Q: What does r²SCAN give for the (10-10) facet of AgAl5 [#164] (slab thickness = 12.4 Å)?
A: The density of states within about 0.2 eV of the Fermi energy is 0.356 states/eV per atom.